{"compound": "HfNbP2", "space_group": "R3m, #160", "method": "HSE", "mean atomic volume [Å³ per atom]": 16.8}
{"compound": "Sc3GaAl2N6", "space_group": "P3m1, #156", "system": "on the lattice of In3GaAl2N6", "method": "GW (G0W0 from PBEsol)", "calculated band gap [eV]": 3.90}
{"compound": "Pb2BiNbO6", "space_group": "P4/mmm", "method": "GGA-PBEsol", "mean atomic volume [Å³ per atom]": 15.0}
{"compound": "Nb4ZnC2P", "space_group": "P-6m2, #187", "method": "AM05", "mean atomic volume [Å³ per atom]": 13.8}
{"compound": "MgAg2SiSe4", "space_group": "I-42m, #121", "system": "+1.5% uniaxial strain along [001]", "method": "HSE", "minimum optical phonon frequency ω_min at the Γ point (imaginary modes negative) [cm-1]": 43.75}
{"compound": "YTlGeBr6", "space_group": "P312, #149", "method": "SevenNet-l3i5 (machine-learned potential)", "mean atomic volume [Å³ per atom]": 37.8}
{"compound": "Li3H3I2ClBr3", "space_group": "Cm, #8", "system": "+1% biaxial strain in the (001) plane", "method": "r²SCAN", "remark": "without LO-TO splitting", "ω_max(Γ) [cm-1]": 2750}
{"compound": "BaMnCoP2", "space_group": "I-4m2, #119", "method": "MS0", "remark": "doubtful: a missing or small moment may come from starting with too little spin, or none", "mean atomic volume [Å³ per atom]": 17.8}
{"compound": "RbCdP", "space_group": "P63/mmc, #194", "method": "HSE", "minimum optical phonon frequency ω_min at the Γ point (imaginary modes negative) [cm-1]": 46.20}
{"compound": "Cd5SSeTe3", "space_group": "R3m, #160", "system": "+1.6% uniaxial strain along [0001]", "method": "GGA-PBEsol", "mean atomic volume [Å³ per atom]": 31.1}
{"compound": "Sc2SiGeSe6", "space_group": "R3, #146", "system": "-3% biaxial strain in the (0001) plane", "method": "TM", "calculated band gap [eV]": 0.95}
{"compound": "Al3PAs2", "space_group": "Imm2, #44", "system": "-1.5% biaxial strain in the (001) plane", "method": "r²SCAN", "minimum optical phonon frequency ω_min at the Γ point (imaginary modes negative) [cm-1]": 101.6, "orientation-averaged phonon thermal conductivity at room temperature [W/(m K)]": 58.00, "Tr(κL)/3 at room temperature with zero isotopic mass variance [W/(m K)]": 58.00}
{"compound": "Cr3C", "space_group": "Immm", "method": "r²SCAN", "formation enthalpy [eV atom⁻¹]": 0.25}
{"compound": "Ti3Ru4Al", "space_group": "Pmmm, #47", "method": "GGA-PBEsol", "room-temperature resistivity [micro-ohm cm]": 7.7}
{"compound": "CaLaNi2Si4", "space_group": "Amm2, #38", "method": "HSE", "remark": "without LO-TO splitting", "ω_max(Γ) [cm-1]": 393}
{"compound": "MgBe4CdTe6", "space_group": "P3, #143", "method": "DFT-LDA", "remark": "doubtful: it includes the strain energy of another functional's geometry", "enthalpy of mixing ΔH_mix from the P31m end members Be5CdTe6 and Mg5CdTe6 [meV per atom]": 41.53}
{"compound": "beta-cristobalite silicon dioxide", "space_group": "I-42d, #122", "experiment": "SiO2 (quartz, P3121): band gap = 9.0 eV (approximate)", "method": "HSE", "calculated band gap [eV]": 7.65}
{"compound": "CaPtSn", "space_group": "P4/nmm, #129", "method": "HSE12s", "mean atomic volume [Å³ per atom]": 24.6}
{"compound": "tantalum phosphide (TaP)", "space_group": "I41md, #109", "system": "-2.4% uniaxial strain along [001]", "method": "GGA-PBEsol", "minimum optical phonon frequency ω_min at the Γ point (imaginary modes negative) [cm-1]": 146.4}
{"compound": "KSrRhH6", "space_group": "F-43m", "method": "PBEsol+DMFT", "largest screened d-shell local moment in the paramagnetic phase [Bohr magnetons]": 0.000, "largest unscreened (instantaneous) d-shell local moment [Bohr magnetons]": 1.053}
{"compound": "In3PAsSb", "space_group": "P3m1, #156", "method": "r2SCAN+SOC", "calculated band gap [eV]": 0.00}
{"compound": "Ta2TiMo9", "space_group": "Immm, #71", "method": "DFT-LDA", "remark": "doubtful: it includes the strain energy of another functional's geometry", "formation enthalpy [eV atom⁻¹]": -0.11}
{"compound": "TlGe2Sb", "space_group": "I-42d", "method": "SevenNet-l3i5 (machine-learned potential)", "mean atomic volume [Å³ per atom]": 30.9}
{"compound": "NaLiTa2S4", "space_group": "P-3m1, #164", "method": "r²SCAN", "mean atomic volume [Å³ per atom]": 16.6}